Calculated properties

[DFT-r2SCAN] low-density amorphous InGaZnO4 (5.53 g/cm³), H atom (neighbours Ga at 1.63 Å (which has 4 O), In at 2.15 Å (5 O); nearest O at 2.49 and 2.53 Å) at an O vacancy holding two H (charge 0; as two H on metals; the missing O was bonded to 2 In, 1 Ga and 1 Zn; nearest metals Ga at 1.7 Å, Zn at 2.1 Å, In at 2.5 Å, In at 2.8 Å and Ga at 2.9 Å) (remark: such values missed their lab check, which had only other elements; a learned potential made the glass): ²H quadrupole coupling constant C_Q = 0.074 MHz, electric-field-gradient (EFG) asymmetry η = 0.10